Computed values

antipolar Pbca Hf0.5Zr0.5O2 (210) slab in vacuum (8 cation layers), indices in the a, b, c = 10.0, 5.2, 5.1 Å setting, Hf/Zr alternating plane by plane, adsorbate-free by r2SCAN+rVV10 (remark: not checked against measurements) -> average bond length d_avg in cation layer 7 counted from the side where the vacuum level is higher 2.137 angstrom, average bond length d_avg in cation layer 8 counted from the side where the vacuum level is higher 2.069 angstrom